Simulation summary

At the ωB97X-D3(BJ) level, the gas-phase protolysis WF6 + HBr → WBrF5 + HF shows a newly formed W–Br bond distance in product 1 of 2.41 Å, a Mayer bond order of the first product's new tungsten–bromine bond of 1.20, a q_W (Hirshfeld, product 1) of 0.89 e, a length of the newly formed H–F bond in the second product of 0.93 Å and a BO_Mayer(H–F) of the new bond in product 2 of 0.97.

According to ωB97X-D3(BJ), the first-order saddle point on the gas-phase ligand-exchange pathway from WBr₅ + SiH₂I₂ to WBr₄I + SiH₂BrI (along the doublet reaction coordinate) has a breaking tungsten–bromine bond distance of 2.64 Å, a Mayer bond index of the breaking W···Br bond of 0.57, a breaking silicon–iodine bond distance of 2.73 Å, a Mayer bond index of the breaking Si···I bond of 0.63, a length of the forming W–I bond of 2.75 Å and a Mayer bond order of the forming W-I bond of 0.75.